First-principles data

CaFeO₂ (1 1 0) (P-42₁m) was studied in r²SCAN, where its surface energy equals 0.97 J/m².
Within r²SCANh, CaIn2O4 (Pnma) is found to have a formation energy of -2.27 eV per atom.
Mg3AsN (Pnma) was studied in r²SCAN, where its formation energy equals -0.89 eV per atom.
Within HSE, SrBe2N2 (I4/mcm) is found to have a calculated least direct gap of 3.18 eV and a calculated band gap with spin-orbit coupling of 3.06 eV.
Within r²SCAN+rVV10, LiHgBr3 (Pnma) is found to have a density of 5.37 g/cm³, an energy above competing phases of 62 meV/atom and a cohesive energy of 2.32 eV/atom.
Within r²SCAN, TiW₄ (C2/m) (remark: the magnetic order is undecided) is found to have a net magnetic moment of 0.00 μB per atom.
Within r²SCAN, Sc₁₂Co₆Al (1 1 0) (Im-3) is found to have a surface energy of 1.54 J/m².
Within r²SCAN, V₆O₁₃ (hexavanadium tridecaoxide) (C2/m) is found to have a mean ε2 of the transitions between bands from 800 to 2500 nm of 6.7, a mean absorption of a small sphere in water from 700 to 1350 nm of 7.3 μm² per μm³ and a mean absorption of a small sphere in water from 400 to 700 nm of 8.9 μm² per μm³.
Within harmonic phonons in HSE06 (as a correction to r²SCAN's), NdGaO3 (Pnma) is found to have a root-mean-square displacement of O along one axis at 298 K by HSE06 of 0.075 Å and a mean frequency of O's phonons by HSE06 of 421 cm⁻¹.
Within r²SCAN, Ca4Rh3 (C2/c) is found to have a density of 4.55 g/cm³, an energy above competing phases of 20 meV/atom, a cohesive energy of 3.88 eV/atom and a states at Fermi level of 0.66 per eV per atom.
VMn₂Ge₃ (0 0 1) (Cmmm) was studied in r²SCAN, where its surface energy equals 1.33 J/m².
Within r²SCAN, Ni₂Pd₃ (C2/c) is found to have a formation energy of 0.03 eV per atom.
Within r²SCAN, DyNi₂Ga (Pna2₁) is found to have a density of 9.28 g/cm³, an energy above competing phases of 15 meV/atom and a states at Fermi level of 0.69 per eV per atom.
Within r²SCAN+rVV10, MgCd2S3 (Imm2) is found to have a net magnetic moment of 0.00 μB per atom.
Within r²SCAN+rVV10, PrMo₂Si₂C (P4/mmm) is found to have a formation energy of -0.49 eV per atom.
Within phonons alone in r²SCAN, at 300 K, LaZr₄N₅ (I4/m) is found to have a mean free path of electrons at 300 K in r2SCAN, with any correction for spin-orbit coupling of 3.9 nm and a phonon-limited resistivity at 300 K in r2SCAN, with any correction for spin-orbit coupling of 25.60 μΩ cm.